We ran HSE06 hybrid DFT on In4PN3 in #215 and found that its calculated electronic band gap is 0.00 eV.
When CdBe4S2Se3 in Imm2 (+1.5% uniaxial strain along [010]) is calculated with CAM-B3LYP, the calculated electronic band gap is 6.05 eV.
We ran HSE06 hybrid DFT on AgTlS in Pnma and found that its calculated electronic band gap is 1.09 eV.
We ran BLYP on RuPSe in P21/c (+2.25% biaxial strain in the (001) plane, other dimensions held) (remark: doubtful: the gap is so narrow that the bands may be crossed or inverted) and found that its calculated electronic band gap is 0.11 eV.